2H-copper indium oxide (P6₃/mmc), -3.6% biaxial strain in the (0001) plane, other dimensions held
functional: DFT (PBEsol)
strain-induced change in total energy: 33.08 meV/atom
mean in-plane stress σ∥ (positive = tensile): -10.94 GPa

Cd₃SeTe₂ (Cm), +1% uniaxial strain along [001]
functional: MACE-MPA-0 (machine-learned potential)
strain-induced change in total energy: 0.219 meV/atom
uniaxial stress (tension positive): 0.207 GPa

KSn₂AsBr₂ (P6̄m2), +1.2% shear strain between [0001] and [11-20]
functional: PET-MAD-S 1.6 (machine-learned potential)
strain-induced change in total energy: 0.271 meV/atom
shearing stress: 0.248 GPa

KNaNiF₄ (Fmm2), -1% biaxial strain in the (001) plane
functional: CHGNet 0.3.0 (machine-learned potential)
strain-induced change in total energy: 0.884 meV/atom
mean in-plane stress σ∥ (positive = tensile): -1.016 GPa

MgZnAl4O8 (F-43m), +0.75% biaxial strain in the (001) plane
functional: DFT (PBE)
strain-induced change in total energy: 0.764 meV/atom
mean in-plane stress σ∥ (positive = tensile): 1.848 GPa

Hf₄AuAgAl₆ (C2/m), +2% biaxial strain in the (001) plane
functional: MACE-MPA-0 (machine-learned potential)
strain-induced change in total energy: 11.55 meV/atom
mean in-plane stress σ∥ (positive = tensile): 5.038 GPa

Ni3Al4 (R-3m), +4.5% shear strain between [0001] and [1-100]
functional: PET-MAD-S 1.6 (machine-learned potential)
strain-induced change in total energy: 6.435 meV/atom
shearing stress: 3.571 GPa

In7GaAs6Sb2 (Pm), +0.8% biaxial strain in the (100) plane
functional: DFT (PBEsol)
strain-induced change in total energy: 1.097 meV/atom
mean in-plane stress σ∥ (positive = tensile): 0.771 GPa